We ran r²SCAN on a (110) film of CoPtCuAl5 (about 8 Å thick, with In for the outermost Al) and found that its D(E) averaged from about 0.2 eV below to about 0.2 eV above EF is 0.414 states/eV per atom.
When the (010) surface of Ti3Ir2NiIn2Al (space group Amm2) (19.0 Å film) is calculated with PBEsol, the D(E) averaged from about 0.2 eV below to about 0.2 eV above EF is 0.683 states/eV per atom.
When NpSe₃ (space group P2₁/m) is calculated with rVV10+SOC, the D(E) averaged from about 0.2 eV below to about 0.2 eV above EF is 0.709 states/eV per atom, the maximum local spin moment is 2.965 μB and the maximum on-site orbital magnetic moment (absolute value) is 2.800 μB.
When a 2D form of Zr₂WTiTe₈ (space group C2/m) (1L) is calculated with LDA, the D(E) averaged from about 0.2 eV below to about 0.2 eV above EF is 0.672 states/eV per atom.
When the (001) Au₂CuSn₄ surface (space group C2/m) (11.7 Å thick layer) is calculated with HSE12, the D(E) averaged from about 0.2 eV below to about 0.2 eV above EF is 0.312 states/eV per atom.
We ran PBEsol on the (100) surface of HfTaN (space group P4/nmm) (8.2 Å film) and found that its D(E) averaged from about 0.2 eV below to about 0.2 eV above EF is 0.704 states/eV per atom.
We ran HISS+SOC on the (11-20) MgScCu₂Ga₂ surface (space group P-3m1) (4.2 Å thick layer) and found that its D(E) averaged from about 0.2 eV below to about 0.2 eV above EF is 0.432 states/eV per atom.
When the (100) surface of Mo3Al8 (space group C2/m) (13.5 Å film) is calculated with r²SCAN, the D(E) averaged from about 0.2 eV below to about 0.2 eV above EF is 0.398 states/eV per atom.
When the (11-20) Sc₂SbTe surface (space group R-3m) (8.2 Å thick layer) is calculated with r2SCAN+SOC, the D(E) averaged from about 0.2 eV below to about 0.2 eV above EF is 0.732 states/eV per atom.
We ran HISS on the (11-20) Ba₂Pd₆GaAl surface (space group R-3) (13.3 Å thick layer) and found that its D(E) averaged from about 0.2 eV below to about 0.2 eV above EF is 0.296 states/eV per atom.
We ran mBEEF on the (100) Rh₂Pt surface (space group I4/mmm) (8.1 Å thick layer) and found that its D(E) averaged from about 0.2 eV below to about 0.2 eV above EF is 1.670 states/eV per atom.
When La2Rh2Zn (space group C2/c) is calculated with r²SCAN, the D(E) averaged from about 0.2 eV below to about 0.2 eV above EF is 0.537 states/eV per atom.
When the (100) CaGa₄ surface (space group I4/mmm) (10.8 Å thick layer) is calculated with BEEF-vdW (remark: doubtful), the D(E) averaged from about 0.2 eV below to about 0.2 eV above EF is 0.356 states/eV per atom.
We ran BLYP on the (110) surface of RuB2 (space group Pmmn) (7.3 Å film) and found that its D(E) averaged from about 0.2 eV below to about 0.2 eV above EF is 0.366 states/eV per atom.
We ran r²SCAN on the (010) RuBiAs surface (space group P2₁/c) (12.9 Å thick layer) and found that its D(E) averaged from about 0.2 eV below to about 0.2 eV above EF is 0.499 states/eV per atom.
When Sc₃Se (space group Cmcm) is calculated with WC, the D(E) averaged from about 0.2 eV below to about 0.2 eV above EF is 1.070 states/eV per atom.
We ran LDA on the (100) CoGe₂ surface (space group C2/m) (7.2 Å thick layer) and found that its D(E) averaged from about 0.2 eV below to about 0.2 eV above EF is 0.562 states/eV per atom.
We ran r²SCAN on the (11-20) YSc₂S₃ surface (space group P-3m1) (3.7 Å thick layer) and found that its D(E) averaged from about 0.2 eV below to about 0.2 eV above EF is 1.014 states/eV per atom.
When the (11-20) CaRuGa₂ surface (space group R-3m) (10.5 Å thick layer) is calculated with PBEsol, the D(E) averaged from about 0.2 eV below to about 0.2 eV above EF is 0.539 states/eV per atom.
We ran PBEsol+SOC on Co₄Ga₃Al (space group P4/mmm) and found that its D(E) averaged from about 0.2 eV below to about 0.2 eV above EF is 0.656 states/eV per atom.
When the (001) Ta₁₀W surface (space group C2/m) (6.2 Å thick layer) is calculated with r²SCAN, the D(E) averaged from about 0.2 eV below to about 0.2 eV above EF is 1.082 states/eV per atom.
We ran PBEsol on the (11-20) La₂NiCuO₆ surface (space group R-3) (8.2 Å thick layer) and found that its D(E) averaged from about 0.2 eV below to about 0.2 eV above EF is 0.408 states/eV per atom.
When the (100) surface of Ti2TaGe2 (space group P4/mbm) (6.8 Å film) is calculated with HSE03+SOC, the D(E) averaged from about 0.2 eV below to about 0.2 eV above EF is 0.633 states/eV per atom.
We ran HSE06 on the (101) AgSn₄ surface (space group P4/nbm) (6.6 Å thick layer) (remark: doubtful) and found that its D(E) averaged from about 0.2 eV below to about 0.2 eV above EF is 0.265 states/eV per atom.